Simulation summary

Within RPBE//rev-vdW-DF2, the reaction Al(C2H5)F2* → AlF2* + C2H5* on Al-terminated γ-TiAl(110) (remark: no saddle was found on the path) is found to have an E_a along the proposed path (from the adsorbed reactant) of 0.58 eV and a barrier along the proposed path, relative to the gas-phase reactant of -0.67 eV. Within harmonic free energies on rev-vdW-DF2, NH3* on Ru/Si-terminated RuSi(110) (CsCl-type) (periodic surface cell of 0.97 square nanometres) (remark: not checked against measurements; rough, and ignores reactions) is found to have a coverage in equilibrium with 10 Pa of NH3 at 200 °C of 0.0 per nm², a coverage in equilibrium with 10 Pa of NH3 at 300 °C of 0.0 per nm² and a coverage in equilibrium with 10 Pa of NH3 at 400 °C of 0.0 per nm². Within scalar-relativistic CCSD(T), a free pair of neutral lithium and boron atoms (state: lowest found, energy reference: free atoms) (remark: not checked against measurements) is found to have an interatomic potential energy U(r) at r = 0.25 Å of 307.2 eV, an interatomic potential energy U(r) at r = 0.3 Å of 212.3 eV, an interatomic potential energy U(r) at r = 0.35 Å of 150.1 eV, an interatomic potential energy U(r) at r = 0.4 Å of 108.2 eV, an interatomic potential energy U(r) at r = 0.45 Å of 79.61 eV and an interatomic potential energy U(r) at r = 0.5 Å of 59.73 eV. Within r2SCAN, antipolar o-Hf0.5Zr0.5O2 (Pbca) with 6.25% Ca cation substitution compensated by 3.12% vacancies on the O sublattice (relaxed lattice parameters and positions (zero stress), one Hf15Zr15Ca2O62 SQS, no configurational averaging) (remark: not checked against measurements) is found to have a pseudocubic short-axis length of 5.027 Å, a b_pc (a_pc ≤ b_pc ≤ c_pc) of 5.119 Å and a longest cell edge in the pseudocubic setting of 5.267 Å. A surface Ru atom (bonded to 6 Al and 4 Ru, and to C and O of the adsorbate; level with the adsorbate-free surface's top heavy atom) beside intact adsorbed acetone on bare RuAl(110) (coverage 1.00 per nm²) was studied in RPBE ΔSCF on r2SCAN+rVV10 geometries (remark: its lab check passed, but had no case like this; its calibration, in a metal, may not carry over), where its Ru 3d5/2 core-level binding energy (CLBE, Fermi-level reference, aligned to one measured peak) equals 279.18 eV. An O atom (bonded to 2 In and 1 Ga; 3.11 Å from the defect) at interstitial H (charge -1; as a hydroxyl; nearest metals Ga at 2.4 Å, In at 2.5 Å, Zn at 2.5 Å, In at 2.8 Å and In at 2.8 Å) in amorphous InGaZnO4 quenched at 270 K/ps was studied in HSE06 on r2SCAN geometries (remark: such values missed their lab check; a learned potential made the glass; metals trap two of the electrons, and in HSE06 such forms are almost never as stable as charge +1; includes a lasting rearrangement of the glass), where its NQCC C_Q for ¹⁷O equals 6.17 MHz. Within r2SCAN+rVV10 on rev-vdW-DF2 geometries, an ordered monolayer of the carboxylic acid C11H5F17O2 (R-COOH → RCOO* + H*, R = 1H,1H,2H,2H-perfluorodecyl, H* on a surface anion) on bare monoclinic HfO2(-111) (3.44 molecules per nm², 3 per cell) (remark: not checked against measurements) is found to have a ΔE_rxn per molecule (vs uncoated surface + gas, negative if favourable) of -3.39 eV. A free-standing 0.61 nm thick (111) film of CoSi2 [Fm-3m] (6 atomic layers, both faces Si-terminated and cut 0.77 Å above the next Co layer, with 8.2 F atoms/nm² adsorbed in an ordered layer on the top face) was studied in PBEsol on rescaled r2SCAN geometries, where its Fermi-level DOS normalized per conductor atom equals 0.293 states/(eV atom). The reaction Zn(CO)* + 2 F* → Zn vacancy + ZnF2(CO)(g) at a top Zn atom (originally bonded to 4 F and 1 O) on fluorine-passivated wurtzite ZnO(10-10) with 11.9 fluorine atoms per nm² (in-plane supercell area: 1.34 nm2) was studied in rev-vdW-DF2//r2SCAN+rVV10 (remark: not checked against measurements; the surface is metastable, as it has a lower form), where its energy required for desorption of the etch product equals 2.25 eV. gaseous Rh(CO)(NO) (name: carbonyl(nitrosyl)rhodium) was studied in ωB97X-D3(BJ), where its ZPVE equals 0.417 eV, its min. harmonic vib. freq. equals 79 cm^-1 and its maximum harmonic wavenumber ν̃_max equals 2142 cm^-1. the gas-phase reaction NbEt5 + NH3 → NbEt4(NH2) + C2H6 was studied in ωB97M-V//PBE0-D3(BJ) (remark: not checked against measurements), where its ΔH_rxn at 298 K equals -97.2 kJ mol⁻¹, its Δ_rG (298 K, 1 bar) equals -100 kJ mol⁻¹, its Δ_rG (500 K, 1 bar) equals -101 kJ mol⁻¹ and its Δ_rG (700 K, 1 bar) equals -102 kJ mol⁻¹. Within HSE06-D3//r2SCAN+rVV10, (1,3-cyclohexadiene)(methylcyclopentadienyl)iridium adsorbed on α-cristobalite SiO2(101) with 4.9 single silanols per nm² (adsorbed without dissociation, 0.61/nm²) (remark: the same calculation in r2SCAN+rVV10 missed its lab check) is found to have an adsorbate binding energy E_b (more negative = stronger binding) of -1.01 eV. A free-standing 0.98 nm thick (100) film of PtAl [P213] (8 atomic layers, both faces Al/Pt-terminated and cut 0.92 Å above the next Al/Pt layer, 300 K, current along the more conductive in-plane <100> axis) was studied in PBEsol on rescaled r2SCAN geometries (remark: not checked against measurements), where its ballistic-limit G/W (chemical potential shift Δμ = -0.2 eV) equals 4.52 G₀/nm, its ballistic-limit G/W (chemical potential shift Δμ = -0.1 eV) equals 5.07 G₀/nm, its ballistic-limit G/W (chemical potential shift Δμ = +0.1 eV) equals 5.24 G₀/nm and its ballistic-limit G/W (chemical potential shift Δμ = +0.2 eV) equals 4.15 G₀/nm. Within RPBE//rev-vdW-DF2, the surface reaction hfac(ads) + HCOOH(ads) → Hhfac(ads) + HCOO(ads) on Ir(111) (Hhfac: hexafluoroacetylacetone (enol), hfac: hexafluoroacetylacetonate) (remark: not checked against measurements) is found to have a reaction energy with each species adsorbed separately of -0.51 eV. Within rev-vdW-DF2, CH3NH adsorbed on Si-terminated Mo3Si(110) (remark: this method missed its lab check) is found to have a formation energy relative to CH4(g), NH3(g) and H2(g) of -0.03 eV. Within scalar-relativistic ωB97M-V, a free pair of neutral nitrogen and lead atoms (state: lowest found, energy reference: free atoms) (remark: not checked against measurements; lacks spin-orbit coupling, which matters here) is found to have an interatomic potential energy U(r) at r = 0.8 Å of 183.4 eV, an interatomic potential energy U(r) at r = 0.9 Å of 113.7 eV, an interatomic potential energy U(r) at r = 1 Å of 70.98 eV, an interatomic potential energy U(r) at r = 1.1 Å of 43.82 eV, an interatomic potential energy U(r) at r = 1.2 Å of 26.29 eV and an interatomic potential energy U(r) at r = 1.3 Å of 14.98 eV. The reaction [C2H2O2]H* + RuO4 → [C2H2O2]ORuO2(OH)* at a full inhibitor layer of acetic acid (bound by AcOH → C2H3O2* + ½ H2; 7.6 per nm²) on clean (0001) facet of Ru (1.57 nm² periodic slab model) was studied in rev-vdW-DF2//r2SCAN+rVV10 (remark: not checked against measurements), where its final-state energy with products adsorbed, relative to reactants at infinite separation equals -0.82 eV. Within TASK on r2SCAN geometries, Ge-substituted GaAs (F-43m, 3.7% Ge occupancy on the As site, 8.1×10²⁰ cm⁻³) (regularly spaced neutral dopants, constrained to the pristine r2SCAN cell, no SO coupling) (remark: not checked against measurements) is found to have an energy shift upon doping of the lowest component of the split valence band maximum of -0.577 eV, a spectral weight of the lowest sublevel of the split valence band edge of 9 %, an energy shift upon doping of the second-lowest component of the split valence band maximum of 0.177 eV and a second-lowest-sublevel spectral weight of the split valence band edge E_v of 90 %. Within r2SCAN, NiSi [Pnma] (MnP-type structure, axes b < a < c, in tension along [011], other stresses relaxed) is found to have an E (small strain) of 251 GPa. TaF5(ads) on clean Co(0001) (adsorbed without dissociation, 1.19/nm²) was studied in vdW-DF2 (remark: the same calculation in r2SCAN+rVV10 missed its lab check; counts from the monomer, though the vapour can be largely dimers), where its adsorbate binding energy E_b (more negative = stronger binding) equals -0.40 eV. the reaction Al(CH3CH(CH2)CH3)F2* → AlF2* + CH3CH(CH2)CH3* on Al/Rh-terminated RhAl(110) was studied in harmonic transition-state theory on r2SCAN+rVV10//rev-vdW-DF2 (remark: the same calculation in rev-vdW-DF2 missed its lab check on barriers), where its base-10 logarithm of the forward reaction rate constant in s⁻¹ at 200 °C equals 9.5, its base-10 logarithm of the forward reaction rate constant in s⁻¹ at 300 °C equals 10.1, its base-10 logarithm of the forward reaction rate constant in s⁻¹ at 400 °C equals 10.5, its log10 of the reverse reaction rate per site in s⁻¹ at unit coverages and 300 °C equals 9.8 and its log10 of the reaction probability per gas-surface collision at 300 °C equals 0.0. gaseous ScO(OH) (name: hydroxooxoscandium) was studied in ωB97X-D3(BJ), where its distance from the Sc centre to the nearest ligand O atom equals 1.679 Å, its maximum Sc–O distance (central atom to ligand) equals 1.927 Å and its O–Sc–O angle equals 126 degrees. Within CCSD(T)//ωB97X-D3(BJ), the gas-phase dissociative ionization e⁻ + dmamp → (CH3)2NCH2C(O)CH3 + CH3⁺ + 2 e⁻ (parent molecule: 1-dimethylamino-2-methyl-2-propoxyl radical) (remark: not checked against measurements) is found to have a thermochemical threshold at 0 K of 9.91 eV. Hydrogen in an interstitial position adjacent to an oxygen interstitial in A-La2O3 (charge 0, spin 1/2, about Cs symmetry, nucleus: O with 1 O at 2.02 Å and 4 La at 2.32 to 2.54 Å, with the most spin) was studied in r2SCAN on HSE06 geometries (remark: this charge is never the stable one; in a test radical the isotropic part was over 25% off the all-electron value), where its ¹⁷O isotropic hyperfine coupling constant equals -120 MHz and its ¹⁷O dipolar hyperfine coupling T (A∥ = a_iso + 2T) equals -78.1 MHz. gaseous LaCl3(OMe2) (name: trichloro(dimethyl ether)lanthanum) was studied in binary-encounter-Bethe (BEB) theory on Hartree-Fock orbitals with an ωB97M-V threshold (remark: not checked against measurements; Hartree-Fock's electronic state may differ from DFT's), where its maximum total electron ionization cross section σ_max equals 21.2 Å² and its electron energy at the ionization cross section maximum equals 72 eV. Within r2SCAN, a Ga atom (bonded to 4 O; 2.93 Å from the defect) at an O vacancy (charge +2; the missing O was bonded to 2 Ga and 1 Zn; nearest metals Zn at 2.1 Å, Ga at 2.7 Å, Ga at 2.9 Å, Ga at 3.3 Å and Ga at 3.3 Å) in amorphous In-Ga-Zn oxide (In:Ga:Zn = 1:2:1) (remark: not checked against measurements; a learned potential made the glass; includes a lasting rearrangement of the glass; without the cell's charged background, about 0.2 eV higher per unit of positive charge; with the core hole its sign may differ) is found to have an initial-state Ga 1s core-level shift (CLS) from the mean Ga binding energy in the defect-free film of 0.38 eV and a change in the atom's initial-state Ga 1s binding energy on introducing the defect of 0.33 eV. Within CCSD(T)//PBE0-D3(BJ), the gas-phase reaction Rh(acac)(C4H6) → Rh(acac) + butadiene (C4H6: butadiene, acac: acetylacetonato) (remark: not checked against measurements; a ground state's spin is unsure) is found to have a bond strength as the dissociation enthalpy at T = 298 K of 327.4 kJ mol⁻¹. An H atom (neighbours Ga at 1.71 Å (which has 3 O), Ga at 1.78 Å (4 O); nearest O at 2.44 and 2.48 Å) at an O vacancy holding one H (charge 0; as H on metal; the missing O was bonded to 3 Ga; nearest metals Ga at 1.6 Å, Ga at 1.8 Å, Ga at 2.0 Å, Ga at 3.5 Å and Ga at 3.5 Å) in amorphous Ga-Zn oxide (Ga:Zn = 5:1) was studied in LAK on r2SCAN geometries (remark: not checked against measurements; a learned potential made the glass; the structure isn't a minimum in HSE06; this form is never the stable one in HSE06), where its A_iso(¹H) equals 254 MHz, its weakest principal hyperfine coupling to the hydrogen-1 nucleus equals 247 MHz, its second-strongest principal hyperfine coupling to the hydrogen-1 nucleus equals 252 MHz and its principal value of A(¹H) with the largest magnitude equals 263 MHz. layered hexagonal phase of Al0.75Sc0.25N with an indium cation fraction of 4.17%, constrained to stay flat (relaxed lattice parameters and positions (zero stress), one Al34Sc12In2N48 SQS, no configurational averaging) was studied in LDA (remark: the same calculation in HSE06 missed its lab check), where its theoretical E_gap (counting any defect levels) equals 1.83 eV. Within LAK on r2SCAN geometries, an O atom (bonded to 3 Ga; 3.60 Å from the defect) at interstitial H (charge +1; as a hydroxyl; nearest metals Ga at 2.4 Å, Ga at 2.5 Å, Ga at 2.8 Å, Ga at 3.3 Å and Ga at 3.3 Å) in amorphous Ga2O3 (remark: such values missed their lab check; a learned potential made the glass; includes a lasting rearrangement of the glass) is found to have a NQCC C_Q for ¹⁷O of 5.08 MHz. A full inhibitor layer of butanethiol (bound by BuSH → C4H9S* + H*) on clean TiC(100) surface (1.21 nm² periodic slab, molecular surface concentration 2.5 nm⁻²) was studied in r2SCAN+rVV10 (remark: this method missed its lab check on layers' densities and losses), where its total reaction energy of the layer divided by its number of molecules equals -1.45 eV and its reaction energy for returning the most weakly bound molecule to the layer equals -1.24 eV. Within r2SCAN-D4/SMD//B3LYP-D4 with 12 explicit outer waters, the aqueous protolytic equilibrium [Cd(NH2OH)(H2O)5]²⁺ ⇄ [Cd(NH2OH)(OH)(H2O)4]⁺ + H⁺ (ligand, in any protonation state: hydroxylamine) (remark: the same calculation in ωB97M-V/SMD missed its lab check; the method's mean absolute error on like measurements is 2.6 log units) is found to have a negative base-10 logarithm of the acid dissociation constant at 25 °C of 6.1.